Ar at the coincidence interface of Cu(111) with bcc Ta(110), most stable site, one solute atom per 0.78 nm², matched at 14:10 surface cells, rotated by 10.2°, Ta strained by 3.1% and -2.7% by r2SCAN (remark: an idealized interface, with no sites tried inside the Ta) -> shortest Ar-Cu distance from the solute 2.56 Å, Bader charge of the Ar solute -0.14 e, Voronoi volume of the Ar solute 14.3 Å³